formula & space group & case & method & energy difference ΔE with respect to the unstrained lattice [meV per atom] & average in-plane stress (tensile positive) [GPa] \\
\hline
LiCrTiO$_{4}$ (lithium chromium titanate) & Imma & +0.8% biaxial strain in the (010) plane & rigid-ion Morse (force field) & 1.187 & 2.216 \\